Computed values

Within r²SCAN with HSE06's shift, amorphous In72Ga15Hf13 oxide (remark: a learned potential made the glass) is found to have an index of refraction at 633 nm of 2.083.

Within r²SCAN with HSE06's shift, amorphous N-Si (48 at.% Si, balance N, ρ = 3.041 g/cm³) (remark: a learned potential made the glass; this method failed a lab check: refractive index) is found to have an index of refraction at 633 nm of 2.408.

amorphous Si₀.₇₅La₀.₁₁Ba₀.₀₈K₀.₀₆O₁.₇₇ was studied in r²SCAN with HSE06's shift (remark: a learned potential made the glass), where its index of refraction at 633 nm equals 1.588.

Within r²SCAN with HSE06's shift, amorphous silicon-boron-nitrogen-hydrogen (10 at.% Si, 52 at.% B, 21 at.% N and 17 at.% H, ρ = 1.729 g/cm³) (remark: a learned potential made the glass; this method failed a lab check: refractive index) is found to have an index of refraction at 633 nm of 2.426.